Computed values

According to r²SCAN, SbGa3P2As2 (Cm, no. 8) has a mean distance from the Sb site to its 4 nearest neighbours of 2.690 Å.
According to r²SCAN, Al4In2N3Sb3 (Cm, no. 8) has a mean distance from the Sb site to its 4 nearest neighbours of 2.903 Å.